According to r2SCAN+rVV10, iridium telluride (Ir3Te4) [R-3m, rhombohedral] has a volume per atom of 23 A^3/atom.
At the PBE0 level, BeSnPSb [Cc, monoclinic] shows a volume per atom of 23 A^3/atom.
At the r²SCAN level, lanthanum yttrium gold germanide (La3YAu4Ge4) [C2/m, monoclinic] shows a volume per atom of 23 A^3/atom.
According to r²SCAN, the Nb-Mo-Al compound NbMoAl6 [Cmmm, orthorhombic] has a volume per atom of 15 A^3/atom.